Calculated properties

We ran r²SCANh on AgHg2GaSe4 (I-42m) and found that its calculated minimum vertical gap between the valence and conduction bands is 0.56 eV, its ρ is 6.88 g/cm^3 and its formation energy with respect to competing phases is 2 meV atom⁻¹.

We ran r2SCAN on the (20-1) surface of Hf2BeSi (P21/m, #11) and found that its E_vac − EF is 3.81 eV.

We ran r2SCAN on ZnSc2O4 (Fd-3m, #227) and found that its net magnetic moment μ is 0.00 μ_B/atom.

We ran r2SCAN on Ba3Sr4O7 (R-3m, #166) and found that its compression modulus is 85 GPa.

We ran r2SCAN on AlRu2O6 (P42/mnm) and found that its site magnetic moment (max.) is 1.22 Bohr magnetons, its magnetisation μ0M is 0.00 T, its absolute spin polarisation at the Fermi level is 0.00 % and its energy change from FM to the most stable non-FM ordering is -163 meV per magnetic atom.

When NaGdTi2O6 (Pmn21, #31) is calculated with r²SCAN+U, the calculated minimum vertical gap between the valence and conduction bands is 3.03 eV.

When B1 ytterbium arsenide is calculated with r2SCAN, the net magnetic moment μ is 0.00 μ_B/atom.

We ran r²SCAN+DMFT at 600 K with a fixed double counting, paramagnetic on Y2FeAl4Ge2 (I4/mmm, #139) and found that its DMFT-calculated electronic gap of the paramagnet is 0.0 eV, its m*/m_band (DMFT) is 1.11, its coefficient of the T-linear electronic heat capacity per formula unit in DMFT is 10.7 mJ/(mol K²), its largest equal-time local moment ⟨m_z²⟩^(1/2) from dynamical mean-field theory (DMFT) is 1.59 Bohr magnetons and its largest PM-state long-lived site magnetic moment along one axis calculated with DMFT is 0.20 Bohr magnetons.

When the (101) surface of Mg2CdZn2Te5 (I-4m2) is calculated with r²SCAN+rVV10, the surface energy σ is 0.49 J m-2.

When YSb3S6 (P21/m, #11) is calculated with r2SCAN, the compression modulus is 26 GPa.

When Sr2Zn3Si (Imm2) is calculated with r2SCAN, the formation energy from the elements is -0.34 eV/atom.

We ran r²SCAN+U on MgFeCrO4 (Imma) and found that its compression modulus is 180 GPa.